First-principles data

pyrite IrO2, (110) face, 3.4 Å film by DFT (r2SCAN) => density of states within about 0.2 eV of the Fermi level 0.293 states/eV per atom
Ge2Si2TaTi (#22), (110) face, 8.4 Å film by DFT (PBEsol) => density of states within about 0.2 eV of the Fermi level 0.610 states/eV per atom
CdO6Sn5 (#6), freestanding sheet, 1 layer by DFT-LDA (remark: doubtful) => electron affinity 3.47 eV
CsRb (P21/m), (010) surface, 16.8 Å film by DFT (PBEsol) => work function 2.18 eV
NbSSe (#186), freestanding sheet, 2 layers by rev-vdW-DF2 (remark: doubtful) => work function 6.15 eV
CaFe2P2 (#139), (101) face, 7.1 Å film by MACE-MPA-0 (machine-learned potential) => surface energy 1.62 J/m²
WMoSi4 (P21/m) by SevenNet-l3i5 (machine-learned potential) => volume 13.7 Å³ per atom
Al2AsGaP2 (#156), (11-20) face, 3.9 Å film by DFT-LDA => surface energy 0.80 J/m²
rock-salt CeTe, (001) face, 6.2 Å film by DFT (PBEsol) => magnetic moment 0.56 μB per atom
SiZr2 (#140) by DFT (PBEsol) => density of states within about 0.2 eV of the Fermi level 0.505 states/eV per atom
zinc-blende NSc (#216), (110) face, 10.3 Å film by DFT (r2SCAN) => electron affinity 1.83 eV
Al3N2P (#156), neutral point defect V_N (site 1 of 4), 36-atom cell by DFT (PBE) => density of states within about 0.4 eV of the Fermi level 0.148 states/eV per atom
AgLi2Sn (#225), (110) face, 4.5 Å film by DFT (PBE) => work function 3.35 eV
GaIn2Se4 (#156), freestanding sheet, 2 layers by PBE+D3(BJ) (remark: doubtful) => cleavage energy 0.33 J/m²
S3SeW2 (#164), point defect Nb_W (next to 3 S and 3 Se), 8.33% Nb by DFT-LDA (remark: doubtful) => net spin moment of the cell 0.238 μB, largest spin moment on one atom 0.046 μB
SnGeO4, (001) film, about 8 Å thick ({101} on the underlying tetragonal axes), with Se for the outermost O by DFT (PBEsol) => electron affinity 5.29 eV